First-principles data

## O3 on GaN(0001) terminated by a 3:1 mix of OH and H2O on the top Ga atoms, molecularly adsorbed at 0.95 per nm²
RPBE-D3//r²SCAN+rVV10 results
remark: not checked against measurements; the slab has an unscreened polarization field; the surface is metastable, as it has a lower form
adsorption energy E_ads (negative = exothermic): -0.21 eV